Computed values

* reaction Ru(C2H5)F4* + H* → RuF4* + C2H6* on the Ru(0001) surface: r²SCAN+rVV10//rev-vdW-DF2 (remark: this method puts whole depositions too far uphill) ΔE_rxn (species adsorbed separately) 0.28 eV
* the reaction CH3NH2* → CH3NH* + H* on Al-terminated θ-CuAl2(001): optB88-vdW//rev-vdW-DF2 (remark: not checked against measurements) ΔE_rxn (species adsorbed separately) -0.36 eV